First-principles data

| Formula | System | Theory | Remark | Binding energy to the surface (negative if bound) [eV] |
|---|---|---|---|---|
| SiMe2(NMe2)2 adsorbed on hydroxylated hexagonal La2O3(0001), with 10.0 OH per nm² | coverage 0.83 per nm², intact | ωB97M-V//r²SCAN+rVV10 | not checked against measurements; one of several forms of this termination; the surface is metastable, as it has a lower form | -0.97 |